According to CHGNet 0.3.0 (machine-learned potential), ZnO (I4cm) (-4.5% biaxial strain in the (110) plane) has an energy difference ΔE with respect to the unstrained lattice of 31.01 meV atom⁻¹ and an average in-plane normal stress (+ tensile, − compressive) of -7.961 GPa.
At the MS-PBEl level, ScMnPb (P63/mmc) shows an atomic volume of 21 Å³/atom.
At the GGA-PBEsol level, FrAuS (Cmcm) shows a lowest Γ-point phonon frequency excluding acoustic modes (imaginary reported as negative) of 23.70 cm^-1.
At the r²SCAN level, LiHgBiF6 (P3) (remark: without LO-TO splitting) shows a highest Γ-point phonon frequency of 415 cm^-1.
According to GGA-PBEsol, BaSr2CaTe4 (P2/m) has a bulk modulus K of 36 GPa.
According to GGA-PBEsol, B5P2AsSb2 (C2) has a low-frequency dielectric constant of 11.
At the HSE level, CsKH2I4 (I422) shows a calculated direct gap E_g,dir of 4.653 eV.
At the Stillinger-Weber (force field) level, Zn4SSeTe2 (I-42m) shows an atomic volume of 25 Å³/atom.
According to HSE12+SOC, LuTaS4 (C2/c) (under uniaxial strain of +1.5% in the [001] direction, other dimensions fixed) (remark: without LO-TO splitting) has a highest Γ-point phonon frequency of 443 cm^-1.
At the MS1 level, Ni2Al3In (Pn-3m) shows an atomic volume of 16 Å³/atom.
At the GGA-PBEsol level, CaPdF6 (Fm-3m) (remark: without LO-TO splitting) shows a highest Γ-point phonon frequency of 624 cm^-1.
According to r2SCAN+SOC, TiGaSi (Cmcm) ([010] axis strained uniaxially by +0.8%) has an atomic volume of 15 Å³/atom.
According to r²SCAN, MgHg2O3 (P3m1) has a volumetric mass density of 8.500 g cm⁻³, an average nearest-neighbor distance ⟨d_NN⟩ of 2.078 Å, an a of 3.421 Å, a c-axis length of 9.127 Å and a ⟨d⟩ from the Hg site to its 4 NNs of 2.255 Å.
At the PET-OMAD-S (machine-learned potential) level, BaScAl (I4/mmm) shows a lowest Γ-point phonon frequency excluding acoustic modes (imaginary reported as negative) of 69.80 cm^-1.
According to GGA-PBEsol, Ti2ZrN3 (I4/mmm) has a bulk modulus K of 275 GPa.
According to HISS, Y4SbS3 (Cmmm) has a calculated bandgap energy of 0.0 eV.